{"compound": "SiCl4 adsorbed on hydroxylated α-quartz SiO2(0001) with 9.7 geminal OH groups per nm²", "system": "non-dissociative adsorption, θ = 0.70 nm⁻²", "method": "CCSD(T)-corrected RPA+rSE//r2SCAN+rVV10", "remark": "not checked against measurements", "energy of adsorption, negative when adsorption is favorable [eV]": -0.30}
{"compound": "SOCl2 on H-terminated Si0.5Ge0.5(100)-(2×1), with one H per dimer atom", "system": "non-dissociative adsorption, θ = 0.82 nm⁻²", "method": "RPBE-D3//r2SCAN+rVV10", "remark": "not checked against measurements; one random arrangement of the alloy; at best metastable, as a reacted form is lower in r2SCAN+rVV10", "energy of adsorption, negative when adsorption is favorable [eV]": -0.33}
{"compound": "SiH(NMe2)3 adsorbed on Si(110), with one H on each top Si atom", "system": "coverage 0.80 per nm², intact", "method": "r2SCAN+rVV10", "remark": "not checked against measurements", "energy of adsorption, negative when adsorption is favorable [eV]": -0.52}
{"compound": "CH3CH2CH3 adsorbed on Si-terminated NbSi2(10-12)", "method": "RPBE//rev-vdW-DF2", "remark": "the same calculation in rev-vdW-DF2 missed its lab check", "Ead (negative = bound) [eV]": 0.16, "formation energy with CH4(g) and H2(g) as reference states [eV]": 1.76}
{"compound": "iPrOH adsorbed on bare NiAl(110)", "system": "non-dissociative adsorption, θ = 1.08 nm⁻²", "method": "r2SCAN+rVV10", "remark": "this method missed its lab check", "energy of adsorption, negative when adsorption is favorable [eV]": -0.94}
{"compound": "NEt3 adsorbed on Ru(0001), with a full layer of H in fcc hollows", "system": "non-dissociative adsorption, θ = 0.99 nm⁻²", "method": "vdW-DF2", "remark": "not checked against measurements; at best metastable, as a reacted form is lower in r2SCAN+rVV10", "energy of adsorption, negative when adsorption is favorable [eV]": -0.51}
{"compound": "HfCp(NMe2)3 adsorbed on hydroxylated rutile SnO2(110), with 4.7 terminal OH and 4.7 bridging OH per nm²", "system": "coverage 0.78 per nm², intact", "method": "r2SCAN+rVV10", "remark": "not checked against measurements; the gap nearly closes, so it's sensitive to the cell and method; depends on the slab's thickness; at best metastable, as a reacted form is lower in r2SCAN+rVV10", "energy of adsorption, negative when adsorption is favorable [eV]": -0.95}
{"compound": "BuNH2 adsorbed on β-Si3N4(0001) with 6.0 F and 6.0 NH per nm²", "system": "non-dissociative adsorption, θ = 0.67 nm⁻²", "method": "HSE06-D3//r2SCAN+rVV10", "remark": "not checked against measurements", "energy of adsorption, negative when adsorption is favorable [eV]": -0.62}